Computed values

ordered AgGa0.5Al0.5Te2 in I-4 | a model fitted to full electron-phonon transport (PBEsol, on bands fitted to HSE06's, with spin-orbit coupling) | maximum n-type power factor (direction-averaged, from a model fitted to full matrix elements): 13 μW/(cm K²)
Pm2Se5 in Cmcm | r2SCAN+rVV10 | crystal density: 6.73 g cm⁻³ | ΔE vs. competing phases: 31 meV/atom | density of states at the Fermi level: 0.15 per eV per atom